an O vacancy near the interface of HfO₂/SiO₂ on Si(001) (2.1 Å into the amorphous SiO2 from interface 3, the second interface of SiO2 with HfO2, total charge 0, reaction: Si-Si + H2 → Si-H + H-Si) was studied in HISS + transition-state theory with a kT/h prefactor (remark: one path at one site in one model; may include a change elsewhere in the stack; not checked against measurements), where its log10 of the ZPE-corrected forward rate constant in s⁻¹ at 125 °C equals -13.2, its log10 of the ZPE-corrected forward rate constant in s⁻¹ at 400 °C equals -2.3, its log10(k_rev/s⁻¹) with zero-point energy correction at 125 °C equals -34.2 and its log10(k_rev/s⁻¹) with zero-point energy correction at 400 °C equals -14.7.
an O vacancy near the interface of SiO2 on Si(001) (1.3 Å into the amorphous SiO2 from interface 1, total charge +1, reaction: Si-H-Si → Si-Si + H on a nearby anion) was studied in r²SCAN + transition-state theory with a kT/h prefactor (remark: one path at one site in one model; not checked against measurements), where its log10 of the ZPE-corrected forward rate constant in s⁻¹ at 125 °C equals -14.9 and its log10 of the ZPE-corrected forward rate constant in s⁻¹ at 400 °C equals -3.3.
A Si dangling bond (backed by two Si and one Ge, a model of the Pb1 centre) near the interface of SiO₂ on Si₀.₇₅Ge₀.₂₅(001) with the in-plane lattice parameter of the Si₀.₇₅Ge₀.₂₅ fixed to that of Si (1.0 Å into the Si0.75Ge0.25 from interface 1, total charge +1, reaction: Si-H + H in a bond of the channel → bare Si + H2) was studied in r²SCAN + transition-state theory with a kT/h prefactor (remark: one path at one site in one model; an end point may not be fully relaxed; the reactants have a lower arrangement; the same calculation in HSE06 missed its lab check), where its log10 of the ZPE-corrected forward rate constant in s⁻¹ at 125 °C equals 5.1 and its log10 of the ZPE-corrected forward rate constant in s⁻¹ at 400 °C equals 8.5.
Within r²SCAN+rVV10 + transition-state theory with a kT/h prefactor, a C dangling bond (backed by three C, a C on a Si site of the top layer) near the interface of SiO2 on the polar faces of 4H-SiC (model 4) (0.9 Å into the 4H-SiC from interface 1, the Si face, (0001), of 4H-SiC against SiO2, total charge 0, reaction: C• + HCl → C-Cl + H) (remark: one path at one site in one model; not checked against measurements) is found to have a log10 of the ZPE-corrected forward rate constant in s⁻¹ at 125 °C of -1.8 and a log10 of the ZPE-corrected forward rate constant in s⁻¹ at 400 °C of 4.5.
Within HISS + transition-state theory with a kT/h prefactor, near-interface regular Si–O bond, a-SiO₂ on a-InGaZnO₄ (0.4 Å into the amorphous InGaZnO4 from interface 1, total charge 0, reaction: among the atoms of Si-O + a free H atom, a step that breaks In-O, In-O and Zn-O and forms In-O, Zn-O, Zn-O and O-H) (remark: one path at one site in one model; a more direct path may be much lower; not checked against measurements) is found to have a log10 of the ZPE-corrected forward rate constant in s⁻¹ at 125 °C of 9.0 and a log10 of the ZPE-corrected forward rate constant in s⁻¹ at 400 °C of 10.9.